Ta(N(CH3)2)3N adsorbed on N-terminated ε-TaN(10-11) by rev-vdW-DF2 -> shortest Ta–N bond length between adsorbate and surface 2.15 Å, shortest Ta(adsorbate)–Ta(surface) bond length 3.02 Å, shortest H–Ta bond length between adsorbate and surface 2.26 Å, shortest N–Ta bond length between adsorbate and surface 2.03 Å, longest tantalum-nitrogen bond length in the adsorbate 2.23 Å, longest carbon-nitrogen bond length in the adsorbate 1.48 Å